DFT results

3R-molybdenum(IV) sulfide (R3m), under +2.25% shear between [0001] and [11-20]
functional: HSE06@PBE
calculated lowest direct bandgap: 2.268 eV

AlInSe2 (Cm), uniaxial [100] strain of -1%
functional: PBE0@PBE
calculated lowest direct bandgap: 2.609 eV